Calculated properties

Q: What does r²SCAN give for IrAuZn₂ [I4/mmm]?
A: The interband ε2 (3 eV) is 9.7 and the interband ε2 (5 eV) is 7.4.

Task: estimate the r²SCAN result for Ba2InGa3Ge4 [P-4m2].
Answer: interband ε2 (3 eV) 20 and interband ε2 (5 eV) 6.2

Q: What does r²SCAN give for La₃RhSn₅ [P-62m]?
A: The interband ε2 (0.5 eV) is 60, the interband ε2 (0.75 eV) is 31, the interband ε2 (1 eV) is 24, the interband ε2 (1.25 eV) is 28, the interband ε2 (1.5 eV) is 26 and the interband ε2 (2 eV) is 19.

Q: What does r²SCAN give for NiCu5Zn6 [Immm]?
A: The interband ε2 (0.5 eV) is 60, the interband ε2 (0.75 eV) is 17, the interband ε2 (1 eV) is 8.7, the interband ε2 (1.25 eV) is 6.3, the interband ε2 (1.5 eV) is 5.5 and the interband ε2 (2 eV) is 6.2.

Task: estimate the r²SCAN result for V₄MoMn [P4/mmm].
Answer: interband ε2 (3 eV) 24 and interband ε2 (5 eV) 11

Q: What does r²SCAN give for Y₂Ta₂GeSi [P4mm]?
A: The interband ε2 (3 eV) is 16 and the interband ε2 (5 eV) is 8.0.

Q: What does r²SCAN give for Tl₂Pb₇ [P-31m]?
A: The interband ε2 (0.5 eV) is 100, the interband ε2 (0.75 eV) is 45, the interband ε2 (1 eV) is 21, the interband ε2 (1.25 eV) is 19, the interband ε2 (1.5 eV) is 27 and the interband ε2 (2 eV) is 26.

Q: What does r²SCAN give for Y₈GeSi₃Se₄ [R-3m]?
A: The interband ε2 (3 eV) is 8.0 and the interband ε2 (5 eV) is 7.0.

Task: estimate the r²SCAN result for Zn12Sn [I4/mmm].
Answer: interband ε2 (0.5 eV) 238, interband ε2 (0.75 eV) 164, interband ε2 (1 eV) 102, interband ε2 (1.25 eV) 74, interband ε2 (1.5 eV) 50 and interband ε2 (2 eV) 25

Task: estimate the r²SCAN result for Pd₂TiAl [P4/mmm].
Answer: interband ε2 (3 eV) 11 and interband ε2 (5 eV) 8.1

Task: estimate the r²SCAN result for Y₂AuGa [P2₁/m].
Answer: interband ε2 (0.5 eV) 45, interband ε2 (0.75 eV) 56, interband ε2 (1 eV) 39, interband ε2 (1.25 eV) 30, interband ε2 (1.5 eV) 19 and interband ε2 (2 eV) 15

Task: estimate the r²SCAN result for Mg5Rh2Zn5 [C2/m].
Answer: interband ε2 (0.5 eV) 62, interband ε2 (0.75 eV) 42, interband ε2 (1 eV) 25, interband ε2 (1.25 eV) 21, interband ε2 (1.5 eV) 17 and interband ε2 (2 eV) 27

Q: What does r2SCAN+rVV10 give for La₅RuTe₄ [I4/m]?
A: The interband ε2 (3 eV) is 10 and the interband ε2 (5 eV) is 10.

Q: What does r²SCAN give for Zr₃IrAl₃Si₂ [P-62m]?
A: The interband ε2 (0.5 eV) is 54, the interband ε2 (0.75 eV) is 40, the interband ε2 (1 eV) is 32, the interband ε2 (1.25 eV) is 23, the interband ε2 (1.5 eV) is 19 and the interband ε2 (2 eV) is 26.

Task: estimate the r²SCAN result for Ca7Pt2Ag2 [Imm2].
Answer: interband ε2 (3 eV) 4.5 and interband ε2 (5 eV) 3.8

Q: What does r²SCAN give for Ca₂Pd₃As₅ [Ibam]?
A: The interband ε2 (3 eV) is 12 and the interband ε2 (5 eV) is 7.6.

Q: What does r²SCAN give for Ca₃Pd₂₀Si₆ [Fm-3m]?
A: The interband ε2 (3 eV) is 10 and the interband ε2 (5 eV) is 5.8.

Task: estimate the r²SCAN result for CoNiZn₂ [I4/mmm].
Answer: interband ε2 (0.5 eV) 48, interband ε2 (0.75 eV) 45, interband ε2 (1 eV) 47, interband ε2 (1.25 eV) 47, interband ε2 (1.5 eV) 32 and interband ε2 (2 eV) 18

Q: What does r²SCAN give for NiIr3 [R-3m]?
A: The interband ε2 (0.5 eV) is 171, the interband ε2 (0.75 eV) is 112, the interband ε2 (1 eV) is 68, the interband ε2 (1.25 eV) is 49, the interband ε2 (1.5 eV) is 39 and the interband ε2 (2 eV) is 29.

Task: estimate the r²SCAN result for Mg₂In₅Ga₂ [P-1].
Answer: interband ε2 (0.5 eV) 175, interband ε2 (0.75 eV) 106, interband ε2 (1 eV) 69, interband ε2 (1.25 eV) 47, interband ε2 (1.5 eV) 35 and interband ε2 (2 eV) 20

Task: estimate the r²SCAN result for YScZr₂ [Amm2].
Answer: interband ε2 (0.5 eV) 29, interband ε2 (0.75 eV) 28, interband ε2 (1 eV) 29, interband ε2 (1.25 eV) 31, interband ε2 (1.5 eV) 30 and interband ε2 (2 eV) 31

Q: What does r²SCAN give for Y2Mg3Ag2 [C2/m]?
A: The interband ε2 (3 eV) is 7.0 and the interband ε2 (5 eV) is 5.2.

Task: estimate the r²SCAN result for LaAu₂Al₄Ge [P4/nmm].
Answer: interband ε2 (3 eV) 21 and interband ε2 (5 eV) 7.3

Q: What does r²SCAN give for Tm₂Pt [Pnma]?
A: The interband ε2 (3 eV) is 8.2 and the interband ε2 (5 eV) is 8.2.

Task: estimate the r²SCAN result for La₃Rh₄Ga₄ [C2/m].
Answer: interband ε2 (0.5 eV) 71, interband ε2 (0.75 eV) 51, interband ε2 (1 eV) 42, interband ε2 (1.25 eV) 31, interband ε2 (1.5 eV) 23 and interband ε2 (2 eV) 19

Task: estimate the r²SCAN result for Sc₄Cu₂GaAl [R-3m].
Answer: interband ε2 (3 eV) 11 and interband ε2 (5 eV) 9.5

Q: What does r²SCAN give for ScPdSi [Pnma]?
A: The interband ε2 (3 eV) is 10 and the interband ε2 (5 eV) is 9.3.

Task: estimate the r²SCAN result for BaAg₂Au₄ [I4/mmm].
Answer: interband ε2 (3 eV) 6.4 and interband ε2 (5 eV) 4.7

Task: estimate the r²SCAN result for LaNiSb [P-6m2].
Answer: interband ε2 (3 eV) 9.0 and interband ε2 (5 eV) 11

Task: estimate the r²SCAN result for NbWIr₂ [P4/mmm].
Answer: interband ε2 (0.5 eV) 30, interband ε2 (0.75 eV) 15, interband ε2 (1 eV) 11, interband ε2 (1.25 eV) 13, interband ε2 (1.5 eV) 17 and interband ε2 (2 eV) 26

Task: estimate the r²SCAN result for La₃Cu₁₁ [Immm].
Answer: interband ε2 (3 eV) 11 and interband ε2 (5 eV) 6.0

Q: What does r²SCAN give for Y₃Rh₄Ge₄ [Immm]?
A: The interband ε2 (3 eV) is 14 and the interband ε2 (5 eV) is 6.7.